crystal; method; remark; P-H distance in the transition state (breaking bond) [Å]; net Bader charge on the adsorbate in the transition state [e]; zero-point correction to the forward barrier [eV]
H atom transfer from adsorbed PH3 to the Si-terminated (112) surface of tetragonal MoSi2, leaving PH2*; rev-vdW-DF2; the saddle has no imaginary mode on a rigid slab; 1.53; -0.10; -0.03